formula & symmetry & system & method & remark & result \\
\hline
La₂PtCuAl₄ & Amm2, #38 & - & HSEsol & - & calculated bandgap energy 0.00 eV \\
ilmenite-type CuVO3 & R-3 & - & BLYP & - & cell volume per atom 10.7 Å³/atom \\
TaPt₅ & P6̄2m, #189 & - & r²SCAN & - & density of electronic states g(E) within roughly 0.2 eV on either side of the Fermi level 0.654 states/eV per atom \\
Cd₂ZnS₂Se & P3m1, #156 & at a pressure of 1.5 GPa & PBEsol & without LO-TO splitting & maximum zone-center phonon frequency (no LO-TO splitting) 311 cm-1 \\
H4MnO2F2 & C2/m & on the lattice of H4CuO2F2 & rev-vdW-DF2 & - & largest single-site spin moment (m_max) 4.522 Bohr magnetons; median optical transition energy 12.53 eV \\
VNb₅Sn₂ & P4̄m2, #115 & (100) biaxial strain, ε∥ = +1.6%, ε⊥ = 0 & r²SCAN & doubtful: the cells may differ in a second way, such as a distortion that only some of them made, so their differences needn't come from the stated change & average nearest-neighbor distance 2.683 Å; min. Sn–1NN distance 2.942 Å; largest Sn–ligand distance in the first coordination shell 2.989 Å \\
K₂CdGe & Cmcm, #63 & at a pressure of 1 GPa & HSE06 & - & largest K–ligand distance in the first coordination shell 4.355 Å; relative change in volume ΔV/V0 -5.272 % \\
Cs₂InH₄F & P4/mmm, #123 & - & PBEsol & - & bulk modulus B0 18 GPa \\
delta-Pd₂Al₃ & P3̄m1, #164 & shear strain of +3.38% between the [0001] and [112̄0] directions & r²SCAN & - & average nearest-neighbor distance 2.529 Å; min. Pd–1NN distance 2.522 Å; largest Pd–ligand distance in the first coordination shell 2.944 Å \\
In4GaPSb4 & Imm2 & - & N12 & - & E_form -0.06 eV atom⁻¹ \\
Cd₄La₃LuPd₈ & R3̄m, #166 & - & PBEsol & - & E_form -0.63 eV atom⁻¹ \\
orthorhombic GeS & - & shear strain of +5.4% between the [010] and [001] directions & r2SCAN+rVV10 & - & average electron effective mass 0.32 mₑ \\
Ba2Mo2CO5 & P4/mmm & - & MACE-MPA-0 (machine-learned potential) & - & Hill shear modulus 59.45 GPa; Hill-averaged Young's modulus 155.1 GPa; second-order elastic constant C11 194.3 GPa; second-order elastic constant C12 109.4 GPa; second-order elastic constant C13 91.95 GPa; second-order elastic constant C33 215.0 GPa \\
C₃F₃BrN₂S₃ & P2₁/m, #11 & at the lattice parameters of C₃H₃BrN₂S₃ & LDA & - & average electron effective mass 2.83 mₑ \\
Co2GaGe & Fm-3m & on the lattice of Co2AlGe & LDA & - & density of electronic states g(E) within roughly 0.2 eV on either side of the Fermi level 0.569 states/eV per atom; ⟨vF⟩ 3.516 10⁵ m/s; spin polarization near the Fermi level 3.58 %; largest single-site spin moment (m_max) 0.545 Bohr magnetons \\
Sc₆SiTe₄S & C2/m, #12 & - & HSE06 & - & lowest Γ-point phonon frequency excluding acoustic modes (imaginary reported as negative) 62.89 cm-1 \\
NiCu6 & R-3 & - & HSE06 & - & bulk modulus B0 139 GPa \\
FeCo₂Pb & Fm3̄m, #225 & - & SCAN & - & calculated bandgap energy 0.00 eV \\
MgB₂GeO₆ & R3̄, #148 & at a pressure of 2 GPa & PBEsol & - & median optical transition energy 11.49 eV \\
TiSSe & C2, #5 & ordered C2 structure & r²SCAN & - & density ρ 3.189 g/cm^3; average nearest-neighbor distance 2.321 Å; unit cell dimension a 8.020 Å; unit cell dimension b 10.28 Å; lattice constant c 8.031 Å; β angle of the conventional unit cell 90.04 ° \\
Sc₂AlSi₂ & Immm, #71 & - & HSE06 & without LO-TO splitting & maximum zone-center phonon frequency (no LO-TO splitting) 431 cm-1 \\
InRuNi2C & P4/mmm & - & PBEsol & - & E_form -0.06 eV atom⁻¹ \\
C₅H₁₃Cl₃N₂Zn & P2₁, #4 & - & r2SCAN+rVV10 & - & calculated lowest direct band-gap energy E_dir 5.659 eV \\
La₂VAlO₆ & P4/mmm, #123 & - & MACE-MPA-0 (machine-learned potential) & - & second-order elastic constant C44 90.58 GPa; Poisson's ratio (Voigt–Reuss–Hill average) 0.298; longitudinal sound velocity vl (polycrystalline) 6.835 km s⁻¹; polycrystalline transverse sound velocity 3.667 km s⁻¹; Debye temperature ΘD from the average sound velocity 536.7 K \\
CaMgSi₂P₄ & I4̄, #82 & - & r2SCAN+D3(BJ) & doubtful: it includes the strain energy of another functional's geometry & E_form -0.62 eV atom⁻¹ \\
Hf₃Fe₂Ni & I4/mmm, #139 & I4/mmm ordering, 56% unlike pairs & vdW-DF3-opt1 & - & density of electronic states g(E) within roughly 0.4 eV on either side of the Fermi level 0.754 states/eV per atom; relative energy vs. P4/mmm ordering 1.864 meV per atom \\
In₃Al₃Se₂Te₄ & Cm, #8 & +0.5% equibiaxial strain in (001) & HSE06+D3 & - & calculated lowest direct band-gap energy E_dir 1.939 eV; total energy per atom referenced to zero strain 0.220 meV per atom; average in-plane normal stress (+ tensile, − compressive) 0.220 GPa \\
MgVF6 & C2/m & -1% biaxial strain in the (100) plane & r²SCAN & - & largest F–ligand distance in the first coordination shell 1.967 Å; (100) out-of-plane strain 0.313 % \\
BeO₂ & Pa3̄, #205 & - & r2SCAN+D4 & doubtful & reciprocal of the direction-averaged inverse hole effective mass 1.083 mₑ \\
CuAlF4 & P-43m & - & SevenNet-l3i5 (machine-learned potential) & doubtful: the cell is unstable against strain in DFT & Hill shear modulus 8.55 GPa; Hill-averaged Young's modulus 24.40 GPa; second-order elastic constant C11 62.45 GPa; second-order elastic constant C12 52.50 GPa; second-order elastic constant C44 12.28 GPa; Poisson's ratio (Voigt–Reuss–Hill average) 0.427 \\
Cu₆V₂S₄TeSe₃ & Cm, #8 & +0.5% equibiaxial strain in (001) & r²SCAN & - & cell volume per atom 21.1 Å³/atom \\
La₂Ir₃CuGa₄ & P4̄m2, #115 & -1% equibiaxial strain in (110) & HSE06 & - & cell volume per atom 18.9 Å³/atom \\